First-principles data

[B2GP-PLYP-D3(BJ)//ωB97X-D3(BJ)] the gas-phase dissociative ionization e⁻ + VO2Br → VOBr + O⁺ + 2 e⁻ (remark: not checked against measurements): thermochemical threshold energy at 0 K = 19.79 eV
[B2GP-PLYP-D3(BJ)//ωB97X-D3(BJ)] gas-phase dissociative electron attachment e⁻ + Hf(MeCp)(NMe2)3 → Hf(NMe2)3⁻ + MeCp (remark: not checked against measurements): thermochemical threshold energy at 0 K = 4.27 eV
[CCSD(T)//ωB97X-D3(BJ)] gas-phase dissociative ionization e⁻ + BH3(py) → BH3⁺ + pyridine + 2 e⁻, py: pyridine (remark: not checked against measurements): thermochemical threshold energy at 0 K = 13.34 eV
[CCSD(T)//ωB97X-D3(BJ)] the gas-phase ion-pair formation e⁻ + HfCl(OH)2 → Hf(OH)2⁺ + Cl⁻ + e⁻ (remark: not checked against measurements): thermochemical threshold energy at 0 K = 8.18 eV
[r²SCAN-D4//ωB97X-D3(BJ)] gas-phase dissociative ionization e⁻ + Nb(O)Me3 → Nb(O)Me2⁺ + CH3 + 2 e⁻ (remark: not checked against measurements): thermochemical threshold energy at 0 K = 10.24 eV
[r²SCAN-D4//ωB97X-D3(BJ)] gas-phase dissociative ionization e⁻ + InBr3(OMe2) → InBr3 + Me2O⁺ + 2 e⁻ (remark: not checked against measurements): thermochemical threshold energy at 0 K = 10.40 eV
[B2GP-PLYP-D3(BJ)//ωB97X-D3(BJ)] V⁺ production in the gas phase through e⁻ + VH → V⁺ + H + 2e⁻ (remark: not checked against measurements): thermochemical threshold energy at 0 K = 8.96 eV
[B2GP-PLYP-D3(BJ)//ωB97X-D3(BJ)] electron-induced heterolytic cleavage NiCl2(PH3) → NiCl(PH3)⁺ + Cl⁻ in the gas phase (remark: not checked against measurements): thermochemical threshold energy at 0 K = 7.62 eV
[ωB97M-V//ωB97X-D3(BJ)] Mg(OAc)⁻ formation through loss of neutral OAc in DEA to gaseous Mg(OAc)2 (remark: not checked against measurements): thermochemical threshold energy at 0 K = 4.68 eV
[r²SCAN-D4//ωB97X-D3(BJ)] electron-attachment-induced fragmentation of vapor-phase CFClI into CClI⁻ and neutral F (remark: not checked against measurements): thermochemical threshold energy at 0 K = 2.32 eV
[ωB97M-V//ωB97X-D3(BJ)] gas-phase dissociative electron attachment e⁻ + ZrCl(NMe2) → Zr(NMe2)⁻ + Cl (remark: not checked against measurements; a ground state's spin is unsure): thermochemical threshold energy at 0 K = 4.75 eV
[CCSD(T)//ωB97X-D3(BJ)] gas-phase dissociative electron attachment e⁻ + 4-FC6H4NH2 → C6H6N⁻ (SMILES Nc1cc[c]cc1) + F, parent molecule: 4-fluoroaniline (remark: not checked against measurements): thermochemical threshold energy at 0 K = 4.34 eV